Simulation summary

unsupported 7-cation-layer (101) slab cleaved from ferroelectric o-Hf0.5Zr0.5O2 (Pca21), clean slab, c as the polar axis, Hf layers alternating with Zr layers by LDA on r2SCAN+rVV10 geometries (remark: not checked against measurements; includes the effect of the field from its faces' net charge) => excess energy per surface area (mean of both faces, relative to the crystal) 2.035 J/m², energy relative to the bulk monoclinic (P21/c) phase 711.3 meV per cation
unsupported 3-cation-layer (001) slab cleaved from ferroelectric o-ZrO2 (Pca21), bare slab, polar direction along c, face labels follow the polarization of the bulk-truncated structure by one-shot HSE06 on r2SCAN+rVV10 orbitals and geometries (remark: not checked against measurements; the film left that phase as it relaxed, and what it became depends on the search) => excess energy per surface area (mean of both faces, relative to the crystal) 1.259 J/m², energy relative to the bulk monoclinic (P21/c) phase 761.4 meV per cation
unsupported 6-cation-layer (001) slab cleaved from ferroelectric o-HfO2 (Pca21), 26 Å² surface cell, each face with 1 O replaced at 2 Cl per O, polar along [001], faces identified by polarization as cut by r2SCAN on r2SCAN+rVV10 geometries (remark: not checked against measurements; the film left that phase as it relaxed, and what it became depends on the search) => excess energy per surface area (mean of both faces, relative to the crystal and free HCl and H2O at 0 K) 1.193 J/m², energy relative to the bulk monoclinic (P21/c) phase and free HCl and H2O at 0 K 386.8 meV per cation, vacuum level at the polarization's positive face minus that at its negative face -0.11 eV